A C$_\text{i}$ (q = 0) center in NiPdCo$_{2}$ [P$\bar{6}$m2] (calculated in a cell of 36 atoms) was studied in DFT (r2SCAN), where its maximum host-atom displacement Δr$_{max}$ equals 0.118 Å. The (1 0 0) facet of In$_{5}$PAs$_{3}$Sb [Imm2] (thickness t = 8.7 Å) was studied in TM, where its ionization potential equals 4.7 eV. ZrCu$_{2}$S$_{3}$ [C2/m] was studied in hybrid DFT (HSE06), where its calculated band gap equals 1.5 eV. The (010) surface of Pd5Au [C2/m] (16.6 Å film) was studied in hybrid DFT (HSE06) (remark: doubtful: it includes the strain energy of another functional's geometry), where its surface formation energy equals 1.5 J/m². MnSr$_{3}$N$_{3}$ [Cmcm] was studied in hybrid DFT (HSE06), where its calculated largest E$_{g}$ near the Fermi energy equals 1.388 eV, its calculated E$_{LUMO}$ − E$_{HOMO}$ equals 1.388 eV and its highest spin moment of any atom equals 1.883 Bohr magnetons. Within DFT-PBEsol, the (1 0 0) facet of Ga$_{2}$In$_{3}$As$_{5}$ [C2] (thickness t = 9.4 Å) is found to have a surface formation energy of 0.9 J/m². Within r2SCAN+rVV10, a Mn$_\text{Sn}$ center in Sn$_{2}$Ru [I4/mcm] (1 out of 16) is found to have a D(E) averaged from about 0.4 eV below to about 0.4 eV above E$_{F}$ of 0.615 states/eV per atom, a spin polarisation of the electronic states near the Fermi level of 4.94 %, a total spin moment m$_{s}$ of the cell of 3.622 Bohr magnetons and a highest spin moment of any atom of 4.191 Bohr magnetons. CrTi$_{4}$CN$_{4}$ [R$\bar{3}$m] was studied in PBEsol+DMFT, where its largest paramagnetic-state d-shell local moment at long times equals 1.980 Bohr magnetons and its largest instantaneous d-shell magnetic moment equals 2.486 Bohr magnetons. A Sb$_\text{N}$ center (site 1 of 8) in InScN$_{2}$ [R3m] (1 out of 24) was studied in HSE12s, where its calculated largest E$_{g}$ near the Fermi energy equals 1.096 eV and its calculated E$_{LUMO}$ − E$_{HOMO}$ equals 1.096 eV. Within DFT (r2SCAN), a Bi$_\text{Te}$ (q = 0) center (next to 2 Bi and 1 Sb) in a sheet of Bi$_{2}$Sb$_{2}$S$_{3}$Te$_{3}$ (calculated in a cell of 20 atoms) (remark: doubtful) is found to have an E$_{vac}$ − E$_{F}$ of 5.2 eV. BaSr2CaSe4 [P2/m] was studied in DD-RSH-CAM, where its calculated largest E$_{g}$ near the Fermi energy equals 3.605 eV and its calculated E$_{LUMO}$ − E$_{HOMO}$ equals 3.605 eV. Within DFT (r2SCAN), cristobalite-type GeO$_{2}$ [P4$_{1}$2$_{1}$2] is found to have a directional harmonic mean hole mass ⟨1/m$_{h}$*⟩⁻¹ of 2.639 m_e.